WC-type WN | GGA-PBE | density: 15.83 g/cm³ | mean distance to the nearest neighbour: 2.205 Å | lattice constant a: 2.871 Å | lattice constant c: 2.907 Å | shortest distance from W to another atom: 2.205 Å; vs experiment: density = 15940 kg/m³ (hexagonal), a = 2.893, c = 2.826 Å (hexagonal, WC type (Bh), possibly oxygen-containing)
NaYAsBr in P4/mmm, no. 123, under biaxial strain of -2% in the (001) plane | GGA-PBEsol | volume: 23.6 Å³ per atom
ZrSi2O6 in C2, +2.4% uniaxial strain along [010] | GGA-PBEsol | lattice constant a: 9.891 Å | lattice constant b: 5.013 Å | lattice constant c: 5.809 Å | density: 2.808 g/cm³ | mean distance to the nearest neighbour: 1.669 Å | shortest distance from Zr to its first shell of neighbours: 1.936 Å
wurtzite Si0.5Ge0.5 in P63mc, no. 186, +2.4% uniaxial deformation along [11-20] | LDA | energy relative to the unstrained cell: 5.833 meV/atom | uniaxial stress, positive in tension: 3.708 GPa
TiVO4 in I41md, no. 109 | PBE+U | magnetic moment: 0.17 μB per atom
NbSiC2 in P63mc, no. 186, -2.4% uniaxial deformation along [11-20] | GGA-PBE | mean transverse strain: 0.572 %
Ni6MoSi6 in P6/mmm, +2.4% biaxial strain in the (0001) plane | r²SCAN | volume: 12.0 Å³ per atom
KSbS2 in R-3m, no. 166 | PET-MAD-S 1.6+D3(BJ) (machine-learned potential) | shear modulus (Hill average): 25.62 GPa | Young's modulus (Hill average): 63.88 GPa | elastic constant C11: 80.32 GPa | elastic constant C12: 22.50 GPa | elastic constant C13: 26.94 GPa | elastic constant C33: 65.94 GPa
Sn2PbSeTe2 in P21/m, no. 11 | GGA-PBE | mean distance from the Pb site to its 6 nearest neighbours: 3.199 Å
FeBi2SnO6 in Cm | LDA (remark: not the ground state; doubtful: it includes the strain energy of another functional's geometry) | formation energy: -1.27 eV per atom
CdZnHf4O10 in Amm2, no. 38 | rSCAN (remark: doubtful: it includes the strain energy of another functional's geometry) | formation energy: -3.26 eV per atom
InScAsCl in R3m, no. 160 | rev-vdW-DF2 | volume: 29.3 Å³ per atom